Computed values

HSE06-D3(BJ)//r2SCAN+rVV10 gives the reaction O-H* + Ru(EtCp)2 → O-Ru(EtCp)* + EtCpH (Ru(EtCp)2 = bis(ethylcyclopentadienyl)ruthenium) on β-Si<sub>3</sub>N<sub>4</sub>(0001) with 6.0 × 10¹⁴ cm⁻² OH and 6.0 × 10¹⁴ cm⁻² NH (surface cell area 1.50 nm²) (remark: not checked against measurements; the slab has a lower form) a reaction energy to the adsorbed products, relative to the separated reactants of 0.81 eV, a reaction energy including product desorption, relative to the separated reactants of 2.03 eV, an overall reaction energy, separated reactants to separated products (annealed surface) of 1.89 eV and a desorption energy of the gaseous by-product of 1.22 eV.

optB88-vdW//rev-vdW-DF2 gives the reaction CHCO* → CCO* + H* on Cu(111) (remark: not checked against measurements) a ΔE of reaction with adsorbates at infinite separation of 0.03 eV.

r2SCAN+rVV10 predicts that the etch step *WI3 + *I → WI4(g) (the W is an adatom, and takes I from the terrace) on W(110) bearing 0.9 terrace I per nm² (1.13 nm² supercell) (remark: not checked against measurements; the initial surface has a lower form) has a reaction energy to the adsorbed product in its lowest form found of 0.35 eV.

optB88-vdW//r2SCAN+rVV10 gives the reaction MoO2Br2 → MoO2Br* + Br* at a full inhibitor layer of (dimethylamino)trimethylsilane (bound by SiMe3(NMe2) → SiC5H14N* + ½ H2; 2.0 per nm²), less one molecule per cell, on clean (110) surface of molybdenum (surface cell area 1.54 nm²) (remark: not checked against measurements; other bonds change too) a reaction energy to the adsorbed products, relative to the separated reactants of -5.39 eV.

RPBE//rev-vdW-DF2 gives the CH<sub>3</sub>C(C)CHC(CH<sub>3</sub>)CH<sub>2</sub>O + O → CH<sub>3</sub>C(C)CHC(CH<sub>3</sub>)CHO + OH reaction with all species adsorbed on Ru(10-11) (remark: not checked against measurements) a ΔE of reaction with adsorbates at infinite separation of -0.10 eV.

rev-vdW-DF2 on r2SCAN+rVV10 geometries predicts that the reaction Si-CH3 + H2 → Si-H + CH4 of one molecule with one Si-CH3 bond in Si<sub>30</sub>C<sub>10</sub>O<sub>55</sub>H<sub>30</sub> supercell representing OSG (SiCOH) with 1 terminal methyl per 3 Si (a single 1.84 Å bond, picked for its low TS energy, between the attacked Si (bound to 3 O, 1 C) and the leaving C (bound to 3 H, 1 Si, angles to the bond 109°, 110°, 115°)) (remark: the same calculation in r2SCAN+rVV10 missed its lab check on reaction energies; the glass is a bond-switching model) has an overall reaction energy from the separated molecule and glass to the reacted glass and gaseous by-product (negative if exothermic) of -0.10 eV.

RPBE//rev-vdW-DF2 gives the reaction Ti(CH3CH(CH3)O)* → Ti(CH3C(CH3)O)* + H* on Al-terminated Al3Ti(110) (remark: this method puts whole depositions too far uphill) a ΔE of reaction with adsorbates at infinite separation of 1.16 eV.

RPBE//rev-vdW-DF2 predicts that the conversion of surface-bound Me-amd and H<sub>2</sub>O<sub>2</sub> into surface-bound HMe-amd and OOH on rhodium (111) (HMe-amd: N,N'-dimethylacetamidine, Me-amd: N,N'-dimethylacetamidinate) (remark: not checked against measurements; a bond is so stretched that an adsorbate may be little more than its pieces) has a ΔE of reaction with adsorbates at infinite separation of 0.26 eV.

RPBE//rev-vdW-DF2 predicts that *HCO → *CH + *O on the Al/Ir-terminated IrAl(110) facet (remark: not checked against measurements) has a ΔE of reaction with adsorbates at infinite separation of 0.22 eV.

ωB97M-V//r2SCAN+rVV10 with a CCSD(T) cluster correction predicts that the reaction SiHSiH3(g) + H* → SiH2(SiH3)* (insertion in a surface bond) at a surface Ge atom on (111) face of germanium capped with hydrogen atoms (1.25 nm² supercell) (remark: not checked against measurements; a structure isn't fully relaxed) has an energy of the product relative to the separated reactants of -3.02 eV.

r2SCAN on r2SCAN+rVV10 geometries gives the reaction Si-O + H2 → Si-H + H-O of one molecule with one Si-O bond in PSG with a cation fraction P/(P + Si) of 1/9 (model Si<sub>32</sub>P<sub>4</sub>O<sub>74</sub>) (attack on Si bonded to 4 O, cleaving one typical 1.62 Å bond to O that bridges 2 Si at 137°) (remark: the same calculation in r2SCAN+rVV10 missed its lab check on reaction energies; the glass is a bond-switching model) an overall reaction energy from the free gas molecule and guest-free glass to the product (negative if downhill) of 1.18 eV.

ωB97M-V//r2SCAN+rVV10 gives the reaction [C2H3O2]* + Ru(tmm)(CO)3 → [C2H3O2]Ru(tmm)(CO)2* + CO (Ru(tmm)(CO)3 = tricarbonyl(trimethylenemethane)ruthenium) at a full inhibitor layer of acetic acid (bound by AcOH + OH* → C2H3O2* + H2O; 3.4 per nm²) on amorphous SiO2 with 4.1 OH per nm² (1.45 nm² cell) (remark: not checked against measurements; one patch of a glass that a learned potential made; the slab has a lower form) a reaction energy to the adsorbed products, relative to the separated reactants of 0.49 eV and a reaction energy including product desorption, relative to the separated reactants of 0.65 eV.

r2SCAN+rVV10//rev-vdW-DF2 predicts that the reaction cyclo[C(CH2CH3)CH2CH2CHCH]* → EtCpH* + H* on Ru/Si-terminated CsCl-type RuSi(110) (EtCpH: 1-ethylcyclopentadiene) (remark: not checked against measurements) has a ΔE of reaction with adsorbates at infinite separation of -0.04 eV.

HSE06-D3(BJ)//r2SCAN+rVV10 gives the etch step (*Si)SiCl3 → *SiCl + SiCl2(g) (SiCl2 leaving; once the site has reacted with 2 Cl2) on mono-Cl-terminated Si(100)-(2×1) (one Cl bonded to each dimer atom) (1.18 nm² supercell) (remark: not checked against measurements; includes the strain of a crowded layer) an energy of reaction to the adsorbed products, desorption energy not included of 0.62 eV.

optB88-vdW//rev-vdW-DF2 gives H loss from Si<sub>3</sub>H<sub>8</sub>* to form SiH<sub>3</sub>SiH<sub>2</sub>SiH<sub>2</sub>* and H* on the Si-terminated (111) facet of C54-type TiSi<sub>2</sub> already bearing 10.3 Cl adatoms per nm² (supercell area of 1.36 nm²) (remark: not checked against measurements; the surface itself rearranges; the layer rearranges into a lower form than its reference; an adsorbed state may be short-lived; it may split as it lands; the layer has a lower arrangement that the search missed; may include a further rebuilding of the surface) a ΔE of reaction with adsorbates at infinite separation of 0.33 eV.

rev-vdW-DF2 predicts that the reaction CH3CH(CH3)NC(CH3)(O)NCH(CH3)CH3* → iPr-amd* + O* on Co(0001) (iPr-amd: N,N'-diisopropylacetamidinate) (remark: not checked against measurements) has a ΔE of reaction with adsorbates at infinite separation of -1.48 eV.